| Crystal | Symmetry | System | Theory | Remark | Result |
|---|---|---|---|---|---|
| AuAg$_2$Sn | I$\bar{4}$m2, tetragonal | (100)-oriented surface, 6.5 Å thick | HISS | doubtful: it includes the strain energy of another functional's geometry | specific surface energy 0.79 J m-2 |
| Pt$_3$AgCu$_8$ | - | (001) thin film, film thickness ~13 Å, {111}-oriented with respect to the parent cubic axes, Ni in place of the outermost Cu | HISS | - | computed energy band gap 0.00 eV |
| NbWMo$_{14}$ | P4/mmm, tetragonal | - | r2SCAN+rVV10 | - | near-Fermi-level density of states (DOS, window half-width ≈ 0.4 eV) 0.545 states/eV per atom |
| RuPtAl2 | P4/mmm | neutral Al vacancy, 32-atom cell | DFT (r2SCAN) | - | average outward displacement of the defect's nearest neighbors 0.005 angstrom; maximum displacement of a host atom from its unrelaxed position 0.056 angstrom |
| HfZrTi$_2$As$_2$ | I4mm, tetragonal | neutral titanium on the zirconium site (TiZr), supercell of 30 atoms | DFT (r2SCAN) | - | average outward displacement of the defect's nearest neighbors -0.048 angstrom; maximum displacement of a host atom from its unrelaxed position 0.049 angstrom |
| Ag3AuSn4Sb4 | Pc | - | DFT-PBEsol | - | mean atomic volume 24.4 Å^3/atom |
| CaMgS$_2$ | Cmcm, orthorhombic | (001)-oriented surface, 13.7 Å thick | DFT-PBEsol | - | E$_{vac}$ − E$_{VBM}$ 5.12 eV |
| Li2CaAg2As2 | R-3m | neutral Ag vacancy, 28-atom cell, from the pure elements | DFT (r2SCAN) | - | formation energy 0.28 eV |
| ZnHg2Se2Te | P1 | - | DFT-PBEsol | - | ΔH$_{mix}$ relative to Hg$_3$Se$_2$Te (P31m) and Zn$_3$Se$_2$Te (P31m) 5.526 meV atom⁻¹ |
| Hf$_6$TiC$_4$N$_3$ | R3m, rhombohedral | oxygen incorporated on the nitrogen sublattice (ON) (site 3 of 3), 1/12 substitution | BEEF-vdW | doubtful | near-Fermi-level density of states (DOS, window half-width ≈ 0.4 eV) 0.238 states/eV per atom |
| MgLaAgIn | F$\bar{4}$3m, cubic | (110)-oriented surface, 7.7 Å thick | optB86b-vdW | - | workfunction 3.65 eV |
| Pd$_3$Ni$_3$In$_{14}$ | R3m, rhombohedral | - | DFT (r2SCAN) | - | length of lattice vector a 13.22 angstrom; lattice constant c 8.085 angstrom |
| B8N3P4As | Pmm2 | Ge substituting for B (site 1 of 6), 1 in 32 | DFT (r2SCAN) | doubtful | computed largest gap near E$_F$ 0.371 eV |
| 3C-Ag | - | iridium on a lattice site (IrAg), 1/27 substitution | AM05 | doubtful | near-Fermi-level density of states (DOS, window half-width ≈ 0.4 eV) 0.274 states/eV per atom |
| Ba$_2$PtPdGa$_6$ | R$\bar{3}$m, rhombohedral | (11$\bar{2}$0)-oriented surface, 13.1 Å thick | hybrid DFT (HSE06) | doubtful: the cells may differ in a second way, such as a distortion that only some of them made, so their differences needn't come from the stated change | near-Fermi-level density of states (DOS, window half-width ≈ 0.2 eV) 0.238 states/eV per atom |
| SrIn$_2$Bi | Pmmn, orthorhombic | (100)-oriented surface, 9.7 Å thick | MS0 | - | near-Fermi-level density of states (DOS, window half-width ≈ 0.2 eV) 0.338 states/eV per atom |